4H-SiC, Cl_C-Ti_Si associate, 4H polytype, charge -1, spin 1, on the quasi-cubic site of C and the quasi-cubic site of Si, about Cs symmetry, nucleus: Si with 4 C at 1.81 to 1.91 Å, 3.17 Å from the atom with the most spin, mean of 2 alike; HSE06; ∫(ρ↑ − ρ↓) dV over the atom's Voronoi cell: 0.013 electrons; spin-up minus spin-down s occupation in the atom's PAW sphere: 0.002 electrons; atomic p spin population ρ_p (PAW sphere): 0.002 electrons; atomic d spin population ρ_d (PAW sphere): 0.001 electrons
monoclinic HfO2 (P21/c), La on Hf's site next to Sc on Hf's site, charge -1, spin 1/2, about C1 symmetry, nucleus: Sc with 7 O at 2.03 to 2.63 Å, part of the defect, 2.04 Å from the atom with the most spin; DD-PBE0 on HSE06 geometries (remark: this charge is never the stable one); ∫(ρ↑ − ρ↓) dV over the atom's Voronoi cell: -0.011 electrons